Simulation summary

Q: What does TM give for BaCuZnSn (space group R3m, no. 160) (on the lattice of BaCuZnAl)?
A: The electronic DOS in a window of about ±0.2 eV centered on the Fermi energy is 0.596 states/eV per atom and the average band velocity magnitude at E_F is 4.343 10⁵ m/s.

Task: estimate the optB88-vdW result for Sc3Sb2S (space group Immm, no. 71).
Answer: electronic DOS in a window of about ±0.2 eV centered on the Fermi energy 0.401 states/eV per atom

Task: estimate the r2SCAN+SOC result for trigonal BaSi2 (space group P-3m1) (-2.4% uniaxial strain along [11-20]).
Answer: electronic DOS in a window of about ±0.2 eV centered on the Fermi energy 0.279 states/eV per atom, average band velocity magnitude at E_F 5.724 10⁵ m/s, strain energy 4.572 meV per atom and σ (uniaxial, tension positive) -2.456 GPa

Task: estimate the GGA-PBEsol result for TiNb2Mn3 (space group P4/mmm) (-1% uniaxial strain along [100]).
Answer: electronic DOS in a window of about ±0.2 eV centered on the Fermi energy 0.733 states/eV per atom, spin polarization near the Fermi level -9.02 %, maximum local spin moment 0.121 Bohr magnetons, strain energy 1.562 meV per atom and σ (uniaxial, tension positive) -3.672 GPa